Crystal & Space group & Method & Calculated band-gap energy [eV] \\
\hline
In₂TeO₆ & Pnnm, no. 58 & HSE06 & 3.40 \\